Calculated properties

Calculations on PH3 on θ-TaN(0001) with a full NH layer in place of the next N layer (coverage 1.12 per nm², intact) with r²SCAN+rVV10 (remark: an idealized termination) yield a nearest nonbonded approach of adsorbate P to surface H of 2.83 Å and a largest P-H bond length change, adsorbed minus free molecule of 0.002 Å.

With r²SCAN+rVV10, we obtain for PCl3 adsorbate on Si(111) with a complete Si–H termination layer (coverage 0.87 per nm², intact) a nearest nonbonded approach of adsorbate P to surface H of 2.72 Å and a largest P-Cl bond length change, adsorbed minus free molecule of 0.004 Å.

Calculations on PMe3 adsorbed on hydroxylated α-Al2O3(0001), with 15.3 bridging OH per nm² (coverage 0.73 per nm², intact) with r²SCAN+rVV10 yield a nearest nonbonded approach of adsorbate P to surface H of 2.43 Å.

With r²SCAN+rVV10, we obtain for PH3 on the OH/H-terminated Si0.5Ge0.5(100) surface (OH on each dimer's Si, H on its Ge, on alternate sides of the row) (coverage 0.82 per nm², intact) (remark: one random arrangement of the alloy) a nearest nonbonded approach of adsorbate P to surface H of 2.39 Å and a largest P-H bond length change, adsorbed minus free molecule of -0.005 Å.